## La6GeSe5 (space group C2/m), (010) surface, 19.3 Å film
r2SCAN+SOC results
near-Fermi-level density of states (DOS, window half-width ≈ 0.2 eV): 0.499 states/eV per atom

## CuRh₅Al₉ (space group R3, #146)
PET-OMat-S (machine-learned potential) results
volume: 16 A^3/atom